Task: estimate the r2SCAN result for Rh₂PdSn (space group #139).
Answer: resistivity at 300 K 28 μΩ cm

Q: What does r2SCAN give for titanium arsenide (TiAs) (space group #194) (at p = 5 GPa)?
A: The resistivity at 300 K is 32 μΩ cm.

Task: estimate the PBEsol result for MoZn₃Ga₃ (space group #166).
Answer: resistivity at 300 K 39 μΩ cm

Q: What does r2SCAN give for BaIrAs₂ (space group #166)?
A: The resistivity at 300 K is 45 μΩ cm.

Task: estimate the PBEsol result for NbZrW (space group Imma).
Answer: resistivity at 300 K 38 μΩ cm

Task: estimate the PBEsol result for TaAu₃ (space group #123).
Answer: resistivity at 300 K 11 μΩ cm

Task: estimate the PBEsol result for NiRu2 (space group P-3m1).
Answer: resistivity at 300 K 15 μΩ cm

Q: What does PBEsol give for Mo3W5 (space group I-4m2)?
A: The resistivity at 300 K is 6 μΩ cm.

Q: What does r2SCAN give for RhPt3 (space group Pm-3m)?
A: The resistivity at 300 K is 10 μΩ cm.

Task: estimate the PBEsol result for La₂Ir₂Ni (space group #71).
Answer: resistivity at 300 K 38 μΩ cm

Task: estimate the PBEsol result for ScZrN (space group #187).
Answer: resistivity at 300 K 39 μΩ cm

Q: What does r2SCAN give for YTiPt4Al2 (space group P-6m2)?
A: The resistivity at 300 K is 31 μΩ cm.

Task: estimate the PBEsol result for NbO-type molybdenum mononitride.
Answer: resistivity at 300 K 19 μΩ cm

Task: estimate the r2SCAN result for BaAg2Zn (space group R-3m).
Answer: resistivity at 300 K 23 μΩ cm

Task: estimate the r2SCAN result for IrPtCuAl (space group F-43m).
Answer: resistivity at 300 K 5 μΩ cm

Task: estimate the PBEsol result for ZrMoN2 (space group P312).
Answer: resistivity at 300 K 65 μΩ cm

Task: estimate the PBEsol result for TiTaB2 (space group Amm2).
Answer: resistivity at 300 K 12 μΩ cm

Q: What does r2SCAN give for Ag3Pt (space group I4/mmm)?
A: The resistivity at 300 K is 3 μΩ cm.

Q: What does r2SCAN give for Pt2CuIn (space group I4/mmm)?
A: The resistivity at 300 K is 4 μΩ cm.

Q: What does PBEsol give for Ti₅Rh₃ (space group #229)?
A: The resistivity at 300 K is 49 μΩ cm.

Q: What does r2SCAN give for BaAu₂InSn (space group #119)?
A: The resistivity at 300 K is 24 μΩ cm.

Task: estimate the PBEsol result for Nb₂W₅ (space group #166).
Answer: resistivity at 300 K 4 μΩ cm

Q: What does r2SCAN give for Ca₂PdSi (space group #38)?
A: The resistivity at 300 K is 46 μΩ cm.

Q: What does r2SCAN give for ZrTi₃N₄ (space group #47)?
A: The resistivity at 300 K is 25 μΩ cm.

Task: estimate the r2SCAN result for BaPdSiGe₂ (space group #107).
Answer: resistivity at 300 K 21 μΩ cm

Task: estimate the PBEsol result for Ti₂AuNiAl₂ (space group #187).
Answer: resistivity at 300 K 48 μΩ cm

Task: estimate the PBEsol result for rhodium (Rh) (space group #194) (+2% (0001) biaxial strain, out-of-plane dimension fixed).
Answer: resistivity at 300 K 9 μΩ cm
Experimentally, unstrained Rh (Fm-3m) has a resistivity of 4.5 μΩ cm (electrical conductivity).

Q: What does r2SCAN give for La₂Ag₃Al (space group #8)?
A: The resistivity at 300 K is 74 μΩ cm.

Task: estimate the r2SCAN result for SrCdZn₂In (space group #44).
Answer: resistivity at 300 K 19 μΩ cm

Q: What does PBEsol give for YCuBC (space group #129)?
A: The resistivity at 300 K is 25 μΩ cm.

Task: estimate the PBEsol result for W2RhAl (space group I4/mmm) (on the lattice of W2RhCo).
Answer: resistivity at 300 K 31 μΩ cm

Q: What does PBEsol give for Mo₃Rh₂Pt (space group #123) (at the lattice parameters of V₃Rh₂Pt)?
A: The resistivity at 300 K is 10 μΩ cm.